Simulation summary

HSE06 ΔSCF on r2SCAN+rVV10 geometries gives a C atom (in a molecule with no bond to the surface; bonded to 3 H and C; C-C 1.52 Å) of intact adsorbed (2,4-dimethylpentadienyl)(ethylcyclopentadienyl)ruthenium on a-SiO2 (4.1 OH/nm²) (0.69 nm⁻² coverage) (remark: its lab check passed, but had no case like this; one small patch, and a learned potential made the glass; the surface is metastable, as it has a lower form) an EB(C 1s) (adsorbate-free surface E_vac = 0, calibrated to one experimental line) of 289.84 eV. r2SCAN ΔSCF on r2SCAN+rVV10 geometries predicts that a C atom (bonded to 3 H and Si; C-Si 1.85 Å) of intact adsorbed SiMe2(NMe2)2 on bare α-Al2O3(0001) (coverage 0.73 per nm²) (remark: its lab check passed, but had no case like this; at best metastable, as a reacted form is lower) has an EB(C 1s) (adsorbate-free surface E_vac = 0, calibrated to one experimental line) of 289.60 eV. RPBE ΔSCF on r2SCAN+rVV10 geometries predicts that a C atom (bonded to O and 3 C) of intact adsorbed tBuOH on O-precovered Ru(0001) (0.25 ML, hcp sites, 2×2) (0.99 nm⁻² coverage) (remark: its lab check passed, but had no case like this; the hole is probably overscreened in this small cell) has a C 1s binding energy (referenced to the Fermi level, calibrated to one measured line) of 286.62 eV. PBEsol ΔSCF on r2SCAN+rVV10 geometries gives a C atom (bonded to 3 H and C; C-C 1.53 Å) of gaseous 2,2,6,6-tetramethyl-3,5-heptanedione (enol) (Hthd) (isolated molecule) a C 1s CEBE (vs. vacuum, calibrated to one measured line) of 290.18 eV and a XPS chemical shift of C 1s vs. C bonded to 4 H in CH4(g) of -0.66 eV.